DFT results

crystal & symmetry & functional & remark & result \\
\hline
Cr8NiPd & Cmmm & PBEsol & doubtful & average nearest-neighbor distance around Pd (CN = 8) 2.506 Å \\
Sn4PtPd2 & C2/m & r²SCAN & - & average nearest-neighbor distance around Pd (CN = 8) 2.806 Å; average nearest-neighbor distance around Pt (CN = 8) 2.780 Å \\